DFT results

crystal, space group, system, theory, result
tetragonal AlBN₂, "P4̄m2, #115", +2.25% [100]/[001] shear strain, r²SCAN, mean NN distance 1.684 angstrom; shortest B–neighbor distance in the first coordination shell 1.629 angstrom; maximum first-shell B–neighbour separation r_max 1.670 angstrom
Ag3InGa2Te6, C2, -, r²SCAN, highest Γ-point phonon frequency of the simulation cell 211.9 cm^-1; ΔE_mix vs. P4̄m2 AgGaTe₂ and P4̄m2 AgInTe₂ -1.391 meV/atom